## Tl2Ga2S3Te (P3m1, No. 156), under an applied pressure of 1.5 GPa
evGW0@r2SCAN results
calculated energy gap: 0.7 eV

## Mg3Cd3S4Te2 (P3m1, No. 156), constrained to the Mg3Zn3S4Te2 lattice
HSE06 results
calculated energy gap: 1.4 eV

## MoBr3 (C2/m, No. 12)
HSE06 results
calculated energy gap: 3.3 eV

## ordered Sn0.4Si0.6 (Imm2, No. 44), constrained to the Ge2Si3 lattice
HISS results
calculated energy gap: 0.0 eV

## Zr2Hf2CoIrSi4 (C222), on the lattice of Zr2Ta2CoIrSi4
LDA results
calculated energy gap: 0.0 eV

## Sr2TiPbO6 (C2/m)
HISS results
calculated energy gap: 4.1 eV

## MgZnCuInS4 (I-4, No. 82)
TASK results
calculated energy gap: 2.0 eV

## AgAlTe2 (I-42d), -1.6% uniaxial strain along [110]
WC results
calculated energy gap: 1.1 eV
experiment: unstrained AgAlTe2 (I-42d): band gap = 2.27 eV

## Mn5Fe (P-62m, No. 189), [11-20], [1-100] shear strain component = +3.38%
HSE06 results
calculated energy gap: 0.0 eV

## Cd2ZnTe3 (P3m1, No. 156)
r2SCAN+SOC results
calculated energy gap: 0.9 eV

## YAuP2 (I-4m2, No. 119)
SOGGA11 results
calculated energy gap: 0.0 eV

## Ba3P2O2Se6 (P-3m1, No. 164), ε_biax = +0.75% in the (0001) plane
r2SCAN+SOC results
calculated energy gap: 1.4 eV

## LiTiPtAl (F-43m, No. 216)
HSEsol results
calculated energy gap: 1.7 eV

## Au2InAlS2Se2 (C2), -2% biaxial strain in the (010) plane
r2SCANh results
calculated energy gap: 2.7 eV

## Sc2PS (P4/mmm, No. 123)
HSE06 results
calculated energy gap: 0.0 eV

## TiZnGa2 (P4/mmm, No. 123)
HSE06 results
calculated energy gap: 0.0 eV

## InS (Pnnm)
r2SCAN50 results
calculated energy gap: 5.0 eV
experiment: band gap = 2.07 eV (β, orthorhombic, indirect)

## SOBr2 (P21/m, No. 11)
r2SCAN+D3(BJ) results
calculated energy gap: 2.6 eV

## SrRh2As2 (I4/mmm, No. 139), +2.4% uniaxial strain parallel to [001]
HSE06 results
calculated energy gap: 0.0 eV

## PdAl (P213), +0.75% shear strain between [110] and [001]
PBEsol results
calculated energy gap: 0.0 eV

## Na2PbHgCl6 (R3, No. 146)
DD-r2SCANH results
calculated energy gap: 4.6 eV

## EuCa3Zn2 (P4mm, No. 99)
LDA (VWN) results
calculated energy gap: 0.0 eV

## Al5In3 (Amm2)
rev-vdW-DF2 results
calculated energy gap: 0.0 eV

## Pb3ZnS2Se2 (R3m, No. 160)
HSE06 results
calculated energy gap: 0.5 eV